DFT results

compound & space group & case & method & result \\
\hline
tetragonal Sc2AuZn2 & I4mm & - & r²SCAN & volume-normalised absorption cross-section of a small spherical particle in water over 400–700 nm 14 μm²/μm³; volume-normalised absorption cross-section of a small spherical particle in water over 700–1350 nm 3.6 μm²/μm³ \\
Ba2Zn2In & Cmmm & - & r²SCAN & wavelength of the reflectance dip 580 nm; dip reflectance 60 % \\
monoclinic Sr4Cu2Al3 & C2/m & - & r²SCAN & colour parameter L* 79; CIELAB red-green coordinate a* 2; b* value 9; metric chroma C*ab 9 \\
tetragonal La2Ni4CuSn3 & P-4m2 & - & r²SCAN & volume-normalised absorption cross-section of a small spherical particle in water over 400–700 nm 22 μm²/μm³; volume-normalised absorption cross-section of a small spherical particle in water over 700–1350 nm 6.8 μm²/μm³ \\
tetragonal ZrRuIrSn & I-4m2 & - & r²SCAN & calculated band gap with SOC 0.00 eV \\
SnP15 & P-1 & - & r2SCAN+rVV10 & shear modulus μ 16.4 GPa; elastic modulus 41.0 GPa; Poisson's ratio 0.25; crystallographic density Dx 2.84 g/cm³; K 21.6 GPa; elastic anisotropy index Aᵁ 5.3 \\
OsAl2 & I4/mmm & - & r²SCAN & linear pressure coefficient of Eg 1.8 meV/GPa; calculated change in band gap per unit volumetric strain -0.37 eV; calculated slope of the minimum direct gap vs. ln(V/V0) -2.13 eV; K 206 GPa \\
cubic CsPbBO3 & P2_13 & - & r²SCAN & shear modulus μ 2.8 GPa; elastic modulus 8.0 GPa; Poisson's ratio 0.42; crystallographic density Dx 5.14 g/cm³; K 17.3 GPa; elastic anisotropy index Aᵁ 0.58 \\
hexagonal YbCuGe & P6_3/mmc & - & r²SCAN & ρλ along the worst axis 17.0 ×10⁻¹⁶ Ω m² \\
monoclinic Y6SbAs2P3 & C2/m & - & HSE & calculated Eg 0.0 eV \\
hexagonal LaRh3Pd2 & P6/mmm & - & r²SCAN & crystallographic density Dx 10.3 g/cm³ \\
monoclinic Sr3Au4P2 & C2/m & - & r²SCAN & density of states at the Fermi level 0.17 per eV per atom \\
orthorhombic Mg2RhIn3 & Pmma & - & r²SCAN & electron occupation of the 4d subshell per rhodium atom 8.6; centre of gravity of the occupied Rh 4d states with respect to the Fermi energy -2.38 eV; electron occupation of the 5s subshell per indium atom 1.3; centre of gravity of the occupied In 5s states with respect to the Fermi energy -5.70 eV; electron occupation of the 5p subshell per indium atom 2.5; centre of gravity of the occupied In 5p states with respect to the Fermi energy -2.91 eV \\
triclinic CsPu2O8 & P1 & - & r2SCAN shifted to the HSE06 gap & 589 nm refractive index along an indicatrix axis inclined at 38° to a 1.81; RI at 589 nm (vibration direction 10° from b) 2.09; n (λ = 589 nm, E at 22° to c) 2.64 \\
rhombohedral manganese sulfite & R-3 & - & r2SCAN+U & average Bader volume per Mn atom 10.5 Å³; average Bader volume per S atom 12.6 Å³; average Bader volume per O atom 13.9 Å³ \\
tetragonal Sr2RhTaO6 & I4/m & - & GW (G0W0 from r2SCAN) & calculated Eg 3.0 eV \\
rhombohedral gallium selenate & R-3 & - & r2SCAN + spin-orbit coupling & r2SCAN band gap with spin-orbit coupling 3.63 eV \\
rhombohedral Cu2MnCr3Se8 & R-3m & - & r²SCAN & Fermi-level DOS projected onto Cu 3d orbitals (per eV per Cu atom) 0.31; Fermi-level DOS projected onto Mn 3d orbitals (per eV per Mn atom) 0.11; Fermi-level DOS projected onto Cr 3d orbitals (per eV per Cr atom) 0.18; Fermi-level DOS projected onto Se 4p orbitals (per eV per Se atom) 0.34 \\
cubic Ca5Pd6Ge6 & Im-3m & - & r²SCAN & interband contribution to ε2 at 3 eV 9.5; interband contribution to ε2 at 5 eV 5.8 \\
cubic Y4AsSe3 & Pm-3m & - & r²SCAN & K0 85 GPa \\
cubic perovskite RbVF3 & - & - & r2SCAN+U & mean local plus induced spin moment per V atom 3 μ_B \\
cubic Ir2CuSi & Fm-3m & - & r²SCAN & average Ir Bader charge -0.82 e; average Cu Bader charge 0.37 e; average Si Bader charge 1.27 e \\
triclinic MgMo3S4 & P-1 & - & r²SCAN & E_hull 0.0 meV/atom; cohesive energy of the solid 4.79 eV per atom; crystallographic density Dx 5.15 g/cm³ \\
CaHfNi2Al4 & Amm2 & - & r²SCAN & electron occupation of the 5d subshell per hafnium atom 3.1; centre of gravity of the occupied Hf 5d states with respect to the Fermi energy -2.14 eV; electron occupation of the 3d subshell per nickel atom 8.9; centre of gravity of the occupied Ni 3d states with respect to the Fermi energy -2.21 eV; electron occupation of the 3p subshell per aluminum atom 2.5; centre of gravity of the occupied Al 3p states with respect to the Fermi energy -2.99 eV \\
tetragonal VFeZn2 & I4/mmm & - & r²SCAN & magnetic moment per atom 0.2 μ_B/atom \\
monoclinic KB3SeO7 & P2_1/c & - & r2SCAN + spin-orbit coupling & energy separation of the spin-split valence bands 0.00 meV; coefficient α of the SOC-induced valence-band spin splitting 0.00 eV Å; energy separation of the spin-split conduction bands 0.00 meV; spin-splitting parameter α of the conduction band 0.00 eV Å \\
Sr2TeS & P63/mmc & - & HSE & calculated Eg 2.4 eV \\
triclinic NbBr3F6 & P-1 & - & r2SCAN+rVV10 shifted to the HSE06 gap & energy at which direct absorption first reaches 1 per micrometre 3.28 eV; calculated blueshift of the absorption onset from the bandgap 0.32 eV; energy at which direct absorption first reaches 10 per micrometre 3.86 eV; direct contribution to the absorption coefficient at 589 nm 0.00 per μm; ideal solar cell efficiency for a 0.5 μm thick absorber with direct absorption only 2.3 % \\
orthorhombic LiCaTa2O6F & Imma & - & r²SCAN & E(VB) − E(VB−1) 0.00 eV \\
VOF & P21 & - & r2SCAN+U & CB effective mass me* at 17° from the a* direction 4.1 m_e; effective mass of electrons along the crystallographic b axis 4.6 m_e; effective electron mass at 17° to the c direction 7.7 m_e \\
tetragonal Ca2TaIr4Ga3 & P-4m2 & iridium-193 Mössbauer spectra & r²SCAN & average isomer shift relative to Ir metal 0.89 mm/s \\
tetragonal K2RaAm2O7 & I4/mmm & - & r²SCAN & E_hull 0.0 meV/atom; cohesive energy of the solid 4.82 eV per atom; crystallographic density Dx 7.27 g/cm³; ΔEf with SOC -2.620 eV per atom \\